First-principles data

According to rev-vdW-DF2, kesterite Cu2GeS4Zn ((110) plane strained biaxially by +3%, remaining dimensions unchanged) has a strain energy per atom of 18.08 meV atom⁻¹ and an average in-plane stress (tensile positive) of 4.576 GPa.